First-principles data

Formula	Symmetry	Case	Functional	Result
Ca2LaRuO6	R-3, #148	-	DFT (r2SCAN)	lattice constant a 5.920 angstrom; cell parameter along the c axis 13.90 angstrom
LaSc2In3	P4/mmm, #123	Mn atom occupying a Sc lattice site, 1 in 8	PET-OMat-S (machine-learned potential)	ΔE_sub 1.30 eV
(11-20)-oriented La2Au6Al surface	P-3m1, #164	6.3 Å film	HSE12	theoretical E_gap 0.00 eV
Rb2SeBr4	I4/mmm, #139	Te atom occupying a Br lattice site, 1 in 16	PET-OMat-S (machine-learned potential)	ΔE_sub 1.64 eV